When the neutral v_Hf defect (site 2 of 2) in Hf₂ZrVSe₈ in #10 (24-atom host supercell) is calculated with r²SCAN+D3(BJ), the density of states within about 0.4 eV of the Fermi level is 0.360 states/eV per atom, the spin polarisation near the Fermi level is 45.94 % and the largest spin moment on one atom is 1.486 μB.

We ran DFT (r2SCAN) on the (100) surface of Ru4NiSi5 in C2/m (17.6 Å film) and found that its calculated band gap is 0.00 eV.

When the As_Te defect (next to 4 Cd) in ordered Cd₀.₆Hg₀.₄Te in #8 (1-in-15 replacement) is calculated with DFT (PBEsol), the substitution energy is 1.25 eV.

When the (010) Sc₃P₂ surface in #62 (film thickness 5.6 Å) is calculated with SevenNet-0 (machine-learned potential), the surface energy is 1.33 J/m2.

When Ag5PO4Te in P4/nmm is calculated with DFT (r2SCAN), the lattice constant a is 6.988 Å and the lattice constant c is 7.383 Å.

When La₁₈Ir₃Co₂Ni in #2 is calculated with PBEsol+DMFT, the largest lasting moment of a d shell in the paramagnet is 0.081 μB, the largest instantaneous moment of a d shell is 1.398 μB and the mass enhancement of the quasiparticles is 1.020.

When the W_Sc defect in Heusler ScCu₂Ga (1-in-8 replacement) is calculated with DFT (r2SCAN), the density of states within about 0.4 eV of the Fermi level is 0.293 states/eV per atom.

We ran DFT (PBEsol) on NbAuAl in P63/mmc and found that its volume is 16.4 Å³/atom.

We ran DFT (PBEsol) on Li4Si2SeS5 in Cm and found that its static dielectric constant is 7.1.

We ran PET-MAD-S 1.6 (machine-learned potential) on BaAuAl₂Ge in #107 (remark: without LO-TO splitting) and found that its highest zone-center phonon is 287 cm-1.

When Pd2Al in Pnma is calculated with DFT (PBEsol), the density of states within about 0.4 eV of the Fermi level is 0.356 states/eV per atom.

We ran hybrid DFT (HSE06) on the (100) CdSn₂Te₃ surface in #139 (film thickness 8.8 Å) and found that its calculated band gap is 0.68 eV.

When the Mn_Cu defect in SrCuF₄ in #140 (1-in-4 replacement) is calculated with DD-RSH-CAM, the calculated gap between filled and empty levels is 9.000 eV, the net spin moment of the cell is 8 μB and the largest spin moment on one atom is 4.495 μB.

We ran PET-OMAD-S (machine-learned potential) on the Rh_Si defect (next to 6 Co and 3 Ti) in TiCoSi in #157 (1-in-9 replacement) and found that its substitution energy is 1.92 eV.

When the (010) surface of Fe3Ni in Immm (9.8 Å film) is calculated with DFT (PBEsol), the work function is 4.82 eV.

We ran DFT (PBEsol) on the neutral Hᵢ defect in Rb₂H₂SeO₂Cl₄ in #36 (44-atom host supercell) and found that its largest shift of a host atom is 0.780 Å.

When the (100) surface of CaCuPtGe2 in I-4m2 (8.4 Å film) is calculated with DFT (r2SCAN), the work function is 4.01 eV.

We ran SOGGA on the (110) CsClF surface in #139 (film thickness 6.0 Å) and found that its ionization potential is 5.80 eV.

We ran HISS on the (110) CaY₂Au₂CuIn₃ surface in #38 (film thickness 7.1 Å) and found that its work function is 3.31 eV.

We ran PBEsol+D3 on the (100) ordered Mg₀.₅Zn₀.₅O surface in #33 (film thickness 8.5 Å) (remark: doubtful: it includes the strain energy of another functional's geometry) and found that its surface energy is 1.60 J/m2.

We ran DFT (PBEsol) on Ba4SbAsH2 in Imma and found that its volume is 29.1 Å³/atom.

When the Ge_Si defect in linzhiite (FeSi₂) (1-in-16 replacement) is calculated with hybrid DFT (HSE06), the substitution energy is 0.74 eV.

When the Pb_Sn defect (3-fold site) in Sn₃O₄ in #14 (1-in-12 replacement) is calculated with r²SCAN+rVV10, the substitution energy is 0.33 eV.

When HfZrTiS₃Se₃ in #8 is calculated with rev-vdW-DF2, the formation energy is -1.45 eV/atom.